The 10 non-hydroxyl O atoms (those within 4 Å of the defect) at interstitial H (charge -1; as a hydroxyl; nearest metals In at 2.5 Å, Ga at 2.6 Å, In at 2.8 Å, In at 2.8 Å and Zn at 2.9 Å) in low-density non-crystalline InGaZnO$_{4}$ (mass density 5.53 g/cm³) was studied in DFT-r2SCAN (remark: not checked against measurements; a learned potential made the glass; it may ionize in a larger cell; metals trap two of the electrons, and in HSE06 such forms are almost never as stable as charge +1; without the cell's charged background, about 0.2 eV higher per unit of positive charge), where its average initial-state O 1s BE shift vs. the same atoms in the defect-free cell equals -0.15 eV. Within DFT-r2SCAN, the 12 non-hydroxyl O atoms (those within 4 Å of the defect) at interstitial H (charge -1; as a hydroxyl; nearest metals Ga at 2.4 Å, Ga at 2.4 Å, Ga at 2.6 Å, In at 2.9 Å and In at 3.1 Å) in a-InGaO (In:Ga = 1:1) (remark: not checked against measurements; a learned potential made the glass; it may ionize in a larger cell; metals trap two of the electrons, and in HSE06 such forms are almost never as stable as charge +1; includes a lasting rearrangement of the glass; without the cell's charged background, about 0.2 eV higher per unit of positive charge) is found to have an average initial-state O 1s BE shift vs. the same atoms in the defect-free cell of -0.01 eV. The 11 O atoms (those within 4 Å of the defect) at an O vacancy holding one H (charge -1; as H on metal; the missing O was bonded to 1 In and 2 Ga; nearest metals Ga at 1.8 Å, In at 2.1 Å, Ga at 2.7 Å, In at 3.2 Å and Zn at 3.3 Å) in amorphous oxide with a metal composition of In:Ga:Zn = 2:1:1 was studied in DFT-r2SCAN (remark: not checked against measurements; a learned potential made the glass; it may ionize in a larger cell; metals trap two of the electrons, and in HSE06 such forms are almost never as stable as charge +1; includes a lasting rearrangement of the glass; without the cell's charged background, about 0.2 eV higher per unit of positive charge), where its average initial-state O 1s BE shift vs. the same atoms in the defect-free cell equals 0.08 eV.